1. Ga3AlO6 (Cm): DFT-r2SCAN energy of formation -2.39 eV per atom
2. Mn3Fe2RuAs3 (Amm2): DFT (LDA) (remark: doubtful: it includes the strain energy of another functional's geometry) energy of formation -0.05 eV per atom
3. PtNiSi$_2$ (Pmc2$_1$, orthorhombic): DFT-r2SCAN (remark: doubtful: it includes the strain energy of another functional's geometry) energy of formation -0.58 eV per atom
4. In$_4$Ga$_2$As$_3$Sb$_3$ (Cm, monoclinic): DFT-PBE energy of formation -0.17 eV per atom
5. PtPdSi (Amm2, orthorhombic): PET-OMat-S (machine-learned potential) energy of formation -0.67 eV per atom
6. ScTiN$_2$ (P3m1, trigonal): DFT-PBEsol energy of formation -2.03 eV per atom
7. tetragonal ZrO$_2$: DFT-r2SCAN (remark: doubtful: it includes the strain energy of another functional's geometry) energy of formation -3.77 eV per atom [measured: ZrO2 (baddeleyite, P21/c): formation enthalpy = -258.2 kcal/mol]
8. PbSbAsO6 (P312): DFT-PBEsol (remark: doubtful: it includes the strain energy of another functional's geometry) energy of formation -1.36 eV per atom